DFT results

Crystal	Symmetry	System	Functional	Result
BaMg$_{2}$Zn$_{2}$Si$_{3}$	No. 115	Y substitutional on Ba, 1 in 4	PBEsol	unit cell dimension a 4.405 angstrom; c 8.129 angstrom; mean distance between the dopant and its 16 nearest neighbours 3.328 angstrom; atomic volume change ΔΩ/Ω$_{0}$ -2.459 %
MgCd$_{2}$S$_{2}$Se	No. 8	under -2.4% of biaxial strain in the (11-20) plane (on the ordered crystal's own axes)	PBEsol	unit cell dimension a 7.006 angstrom; lattice constant b 4.249 angstrom; c 9.888 angstrom
WAl$_{4}$	No. 87	-	PBE	unit cell dimension a 6.562 angstrom; c 3.580 angstrom
BaTi$_{2}$As$_{2}$O	No. 123	Cl substitutional on O, 1 in 4	PBEsol	unit cell dimension a 4.082 angstrom; c 7.210 angstrom; mean distance between the dopant and its 4 nearest neighbours 2.357 angstrom; atomic volume change ΔΩ/Ω$_{0}$ 3.398 %